DFT results

crystal	system	method	remark	Fermi level, counted upwards from the conduction band minimum, at which the ion takes two electrons and parts into a neutral O vacancy and a distant ion (charge +1) [eV]
fluorine substituting for oxygen in amorphous indium zinc oxide with In:Zn = 2:1	O site originally coordinated by three In at 2.11, 2.14 and 2.16 Å and one Zn at 2.39 Å	HSE06 (relaxed in HSE06)	a learned potential made the glass; not checked against measurements; one site in one model	1.31
single F-for-O substitution in an amorphous InGaZnO4 model obtained by cooling at 270 K ps⁻¹	O site with Ga–O = 1.88 Å, In–O = 2.08, 2.36 Å and Zn–O = 2.28 Å before defect formation	DD-PBE0	a learned potential made the glass; not checked against measurements; one site in one model; includes a lasting rearrangement of the glass	-0.12
chlorine substituting for oxygen in amorphous indium gallium oxide with In:Ga = 1:5	on a threefold-coordinated O site with Ga neighbors at 1.84, 1.84 and 1.92 Å in the pristine host	HISS	a learned potential made the glass; not checked against measurements; one site in one model; includes a lasting rearrangement of the glass	-0.03
chlorine substituting for oxygen in amorphous indium zinc oxide with In:Zn = 1:5	averaged over sites	HSE06	a learned potential made the glass; not checked against measurements; the sites that gave a value needn't be typical; some of the neutral vacancies are shallow in r2SCAN, and may ionise in a larger cell	0.87
Cl on O's site in amorphous In-Ga oxide (In:Ga = 1:2)	at an O site originally bonded to Ga at 1.87 Å, Ga at 1.88 Å, Ga at 2.04 Å	HSE06	a learned potential made the glass; not checked against measurements; one site in one model	0.59
F on O's site in amorphous In-Ga-Zn oxide (In:Ga:Zn = 3:1:2)	at an O site originally bonded to Ga at 1.95 Å, In at 2.08 Å, In at 2.19 Å, In at 2.27 Å	r2SCAN	a learned potential made the glass; not checked against measurements; one site in one model	0.23